Within r2SCAN meta-GGA, a Zn atom (bonded to 4 O; 3.91 Å from the defect) at an O vacancy holding two H (charge +2; as one H on metal and a hydroxyl; the missing O was bonded to 4 Zn; nearest metals Zn at 2.1 Å, Zn at 2.2 Å, Zn at 2.3 Å, Zn at 2.8 Å and Zn at 3.7 Å) in a-GaZnO (Ga:Zn = 1:5) (remark: such values missed their lab check; a learned potential made the glass) is found to have a ⁶⁷Zn quadrupole coupling C_Q (eQV_zz/h) of 20.5 MHz and a quadrupole asymmetry parameter η of 0.61.
Within RPBE//rev-vdW-DF2, the reaction ScBr3* + AlI2* → AlBrI2* + ScBr2* on Al/Sc-terminated Al3Sc(111) (remark: the barrier may be too low, as DFT didn't follow the whole path; the top lies below the separated reactants or products) is found to have an activation energy E_a (reference: reactants adsorbed separately) of 0.61 eV.
Within transition-state theory on RPBE//r2SCAN+rVV10, the reaction O-SiH(NMe2)2* → O-SiH2(NMe2)* + MeN=CH2 (β-hydride elimination; following O-H* + SiH(NMe2)3 → O-SiH(NMe2)2* + HNMe2; the grafted Si is bonded to one O of the surface) on α-cristobalite SiO2(101) with 4.9 single silanols per nm² (1.63 nm² cell) (remark: not checked against measurements; a lower path may exist) is found to have a log k (base 10, s⁻¹), 100 °C of -25.2, a log k (base 10, s⁻¹), 200 °C of -17.3, a log k (base 10, s⁻¹), 300 °C of -12.1 and a log k (base 10, s⁻¹), 400 °C of -8.5.
the dissociation of adsorbed MoO₂(NH₂)Cl into adsorbed MoO₂(NH₂) and Cl on Mo/N-terminated β-Mo₂N(001) was studied in rev-vdW-DF2 (remark: this method puts whole depositions too far uphill), where its ΔE_rxn (species adsorbed separately) equals 0.45 eV.
Within r2SCAN molecular dynamics, one impact of a neutral 15 eV Ar atom on Si(100)-(2×1), with one F on each dimer atom (incident along the normal, aimed at a point 0.1 Å from the highest atom, which is F, on a line that passes 0.11 Å from F 1.5 Å above the top and 0.60 Å from Si at the top, slab at 0 K, depths below the host's highest atom, negative above it) (remark: one trajectory, not a mean) is found to have a nearest-neighbor distance d_NN of the projectile at 1.3 fs of 3.24 Å, a nearest-neighbor distance d_NN of the projectile at 8.9 fs of 2.59 Å, a nearest-neighbor distance d_NN of the projectile at 16.7 fs of 1.98 Å, a nearest-neighbor distance d_NN of the projectile at 23.9 fs of 1.66 Å, a nearest-neighbor distance d_NN of the projectile at 28.5 fs of 1.72 Å and a nearest-neighbor distance d_NN of the projectile at 70 fs of 3.58 Å.
Within PBEsol + transition-state theory with r2SCAN vibrations, the V_Nb defect in Al₃Nb (I4/mmm, #139) (D0_22 structure) (remark: the same calculation in r2SCAN missed its lab check on diffusion in compounds; a lower path may exist) is found to have a log10 of the defect diffusivity in the basal plane in cm²/s at 300 °C of -38.2.
Within LC-ωPBE-D3(BJ)/SMD//B3LYP-D4, the aqueous cleavage of the Si-O bond of Si(OH)3-OCH3 (a cluster model of deposited SiO2) by F⁻ (3 further explicit waters, etchant at 1 mol/L, associative path) (remark: this method missed its lab check; the change with temperature is unreliable) is found to have a decadic logarithm of the Eyring–Polanyi rate per bond in s⁻¹ at 80 °C with etchant at 1 mol dm⁻³ of -0.6.
Within rev-vdW-DF2, atomic fluorine adsorbed as a layer on Al-terminated Al₃Ti(110) (slab cell with a surface area of 1.4 nm²) (remark: the surface itself rearranges; lies above a mixture of thinner and denser layers in rev-vdW-DF2) is found to have an eΦ at an adsorbate coverage of 6.4 per nm² of 4.56 eV, a layer-averaged Bader charge of the adsorbates at a surface density of 6.4 nm⁻² of -0.95 e, an eΦ at an adsorbate coverage of 8.6 per nm² of 4.51 eV, a layer-averaged Bader charge of the adsorbates at a surface density of 8.6 nm⁻² of -0.95 e, an eΦ at an adsorbate coverage of 10.7 per nm² of 4.51 eV and a layer-averaged Bader charge of the adsorbates at a surface density of 10.7 nm⁻² of -0.94 e.